r2SCAN meta-GGA gives an In atom (bonded to 6 O; 3.70 Å from the defect) at an O vacancy (charge +2; the missing O was bonded to 3 In and 1 Zn; nearest metals In at 2.1 Å, Zn at 2.2 Å, In at 2.4 Å, In at 2.9 Å and Ga at 3.0 Å) in am-InGaZnO$_{4}$ (remark: such values missed their lab check, which had only other elements; a learned potential made the glass) a quadrupole coupling C_Q of ¹¹⁵In of 180 MHz and a field-gradient asymmetry η of 0.47.